Simulation summary

chalcopyrite ZnGeAs₂ by AMSET without the carriers' screening of phonons (r2SCAN's bands fitted to HSE06's, with spin-orbit coupling) -> mobility with 10¹⁹ electrons per cm³ at 300 K by AMSET 1450 cm²/(V s)